We ran r2SCAN meta-GGA on K$_2$TaSbO$_6$ (P4/mmm, #123) and found that its electron effective mass is 0.26 m_e.
When LaInO3 (P3m1) is calculated with DFT (PBE), the electron effective mass is 0.28 m_e.
When ilmenite-type magnesium titanate (biaxial ε$_∥$ = +2%, (0001) plane) is calculated with DFT (PBE) (remark: doubtful), the electron effective mass is 3.46 m_e.
We ran DFT (PBEsol) on KAgSiF$_6$ (F$\bar{4}$3m, #216) and found that its electron effective mass is 0.61 m_e.
We ran DFT (PBE) on B12PbSn (P4/mmm) (remark: doubtful) and found that its electron effective mass is 0.27 m_e.
We ran DFT (PBEsol) on Rb$_4$TiSe$_4$ (P$\bar{4}$3m, #215) (remark: doubtful) and found that its electron effective mass is 1.65 m_e.
We ran DFT-LDA on h-boron nitride (P6$_3$/mmc, #194) (sheared by +3.6% between the [1$\bar{1}$00] and [11$\bar{2}$0] axes) and found that its electron effective mass is 0.51 m_e.
We ran DFT (PBEsol) on NaLaHfSnO$_6$ (I$\bar{4}$, #82) (under uniaxial strain of +1.6% in the [110] direction) and found that its electron effective mass is 0.58 m_e.
When BaSrTi2O6 (I4mm) is calculated with DFT (PBEsol), the electron effective mass is 0.58 m_e.
When AlGa$_3$SbP$_3$ (R3m, #160) is calculated with DFT (PBE), the electron effective mass is 0.10 m_e.
We ran r2SCAN meta-GGA on CdHgZn$_2$S$_4$ (Cm, #8) and found that its electron effective mass is 0.15 m_e.
When K$_4$LiInF$_8$ (C2/m, #12) is calculated with DFT (PBE), the electron effective mass is 0.86 m_e.
We ran r2SCAN meta-GGA on YLuSi$_2$O$_7$ (C2, #5) and found that its electron effective mass is 0.52 m_e.
We ran BLYP on Ba$_2$Sc$_4$ZrTiO$_{12}$ (Pm, #6) (remark: doubtful) and found that its electron effective mass is 5.95 m_e.
When high quartz (silica) (under uniaxial strain of -2.4% in the [1$\bar{1}$00] direction) is calculated with DFT (PBEsol), the electron effective mass is 0.52 m_e. When SiO2 (amorphous) is measured, the electron mass is 0.5 m_e (film, tunnelling effective mass, thermally grown thin oxide, Fowler-Nordheim tunnelling).
We ran DFT (PBE) on an ultrathin sheet of ordered W$_{0.5}$Mo$_{0.5}$S$_2$ and found that its electron effective mass is 0.40 m_e.